DFT results

According to AM05, neutral Vac(V) in Mn₃V₂Ta [P4/mmm] (24-atom simulation cell, with respect to the elemental phases) (remark: doubtful: it includes the strain energy of another functional's geometry) has a formation enthalpy of 4.90 eV.
According to DFT-r2SCAN, neutral Pd(Ni) in NiPdCoSi₆ [P3m1] (36-atom simulation cell, with respect to the elemental phases) has a formation enthalpy of 0.72 eV.
At the PET-OMat-S (machine-learned potential) level, neutral V(N) in SnY₂N [R3̄m] (28-atom simulation cell, with respect to the elemental phases) shows a formation enthalpy of 4.35 eV.
According to PBEsol+D3, neutral Ga(In) in GaInTe₃ [P1] (30-atom simulation cell, with respect to the elemental phases) (remark: doubtful: it includes the strain energy of another functional's geometry) has a formation enthalpy of 0.12 eV.